decomposition of adsorbed Ru(C6H6)(chd) to adsorbed Ru(C6H6) and adsorbed 1,3-cyclohexadiene on Ru(10-11), chd: 1,3-cyclohexadiene
functional: harmonic transition-state theory on RPBE//rev-vdW-DF2
remark: the path may rise further; only an estimate, as no saddle converged
log10 of the forward rate constant in s⁻¹ at 200 °C: -1.9
log10 of the forward rate constant in s⁻¹ at 300 °C: 0.7
log10 of the forward rate constant in s⁻¹ at 400 °C: 2.6
log10 of the reaction probability per incident gas molecule at 300 °C: -16.3

the reaction Si3H8* + I* → SiH3SiH2SiH2* + HI* on Mo/Si-terminated tetragonal MoSi2(110)
functional: harmonic transition-state theory on RPBE//rev-vdW-DF2
remark: an adsorbate has partly split
log10 of the forward rate constant in s⁻¹ at 200 °C, per site at unit coverages: 1.1
log10 of the forward rate constant in s⁻¹ at 300 °C, per site at unit coverages: 3.2
log10 of the forward rate constant in s⁻¹ at 400 °C, per site at unit coverages: 4.7

the reaction HCOOH* → COOH* + H* on Rh(211) precovered with 1.7 acac per nm², 1.78 nm² cell, acac: acetylacetonate
functional: harmonic transition-state theory on rev-vdW-DF2
remark: this method missed its lab check on clean surfaces' barriers; no saddle, as the path falls straight to the products
log10 of the forward rate constant in s⁻¹ at 200 °C: 11.3
log10 of the forward rate constant in s⁻¹ at 300 °C: 11.5
log10 of the forward rate constant in s⁻¹ at 400 °C: 11.6
log10 of the reverse rate constant in s⁻¹ at 300 °C, per site at unit coverages: 3.2

the reaction Ni(CH2CHCH2)(Cp)* + H* → Ni(Cp)* + CH3CHCH2* on Ni/Si-terminated NiSi(111) precovered with 2.6 H per nm², 1.16 nm² cell
functional: harmonic transition-state theory on rev-vdW-DF2
remark: this method missed its lab check on clean surfaces' barriers; the layer rearranges into a higher form than its reference, and a lower one may exist; the path may rise further; only an estimate, as no saddle converged; may be too fast, as any rise to the separated fragments isn't counted
log10 of the forward rate constant in s⁻¹ at 200 °C, per site at unit coverages: 5.9
log10 of the forward rate constant in s⁻¹ at 300 °C, per site at unit coverages: 7.0
log10 of the forward rate constant in s⁻¹ at 400 °C, per site at unit coverages: 7.8

reaction Ti(CH3)2(Cp)* → Ti(CH3)(Cp)* + CH3* on Si/Ti-terminated Ti5Si3(0001)
functional: harmonic transition-state theory on optB88-vdW//rev-vdW-DF2
remark: the same calculation in rev-vdW-DF2 missed its lab check on barriers; the program warned about an electronic state; the barrier may be far too high, as the path may not begin at the reactant's lowest pose
log10 of the forward rate constant in s⁻¹ at 200 °C: 7.6
log10 of the forward rate constant in s⁻¹ at 300 °C: 8.4
log10 of the forward rate constant in s⁻¹ at 400 °C: 9.0
log10 of the reverse rate constant in s⁻¹ at 300 °C, per site at unit coverages: 1.9

reaction Ni(acac)* + H* → Ni* + Hacac* on Al-terminated Ni2Al3(10-11), Hacac: acetylacetone (enol), acac: acetylacetonate
functional: harmonic transition-state theory on r2SCAN+rVV10//rev-vdW-DF2
remark: the same calculation in rev-vdW-DF2 missed its lab check on barriers; the barrier may be far too high, as the path may not begin at the reactant's lowest pose; only an estimate, as no saddle converged
log10 of the forward rate constant in s⁻¹ at 200 °C, per site at unit coverages: -10.1
log10 of the forward rate constant in s⁻¹ at 300 °C, per site at unit coverages: -6.0
log10 of the forward rate constant in s⁻¹ at 400 °C, per site at unit coverages: -3.2
log10 of the reverse rate constant in s⁻¹ at 300 °C, per site at unit coverages: 3.9

reaction AlH3(N(CH3)3)* → AlH3* + N(CH3)3* on Al-terminated D023-ZrAl3(110)
functional: harmonic transition-state theory on RPBE//rev-vdW-DF2
log10 of the forward rate constant in s⁻¹ at 200 °C: 7.3
log10 of the forward rate constant in s⁻¹ at 300 °C: 8.3
log10 of the forward rate constant in s⁻¹ at 400 °C: 9.0
log10 of the reverse rate constant in s⁻¹ at 300 °C, per site at unit coverages: 6.1
log10 of the reaction probability per incident gas molecule at 300 °C: -1.7

reaction Sc(MeCp)3* → Sc(MeCp)2* + (MeCp)* on Al/Sc-terminated Al3Sc(111) precovered with 15.3 Al per nm², 2.03 nm² cell
functional: harmonic transition-state theory on optB88-vdW//rev-vdW-DF2
remark: the same calculation in rev-vdW-DF2 missed its lab check on clean surfaces' barriers; the surface itself rearranges; the barrier may be too high, as the path starts above the reactants' lowest state; only an estimate, as no saddle converged; may be too fast, as any rise to the separated fragments isn't counted
log10 of the forward rate constant in s⁻¹ at 200 °C: -0.4
log10 of the forward rate constant in s⁻¹ at 300 °C: 1.9
log10 of the forward rate constant in s⁻¹ at 400 °C: 3.6